compound & space group & method & electron band mass [m_0] \\
\hline
monoclinic Pb$_{2}$Ca$_{2}$IBr$_{7}$ & #8 & rev-vdW-DF2 & 0.69 \\
monoclinic Ba$_{2}$Ag$_{5}$BiSe$_{3}$S$_{3}$ & #8 & DFT-r2SCAN & 0.55 \\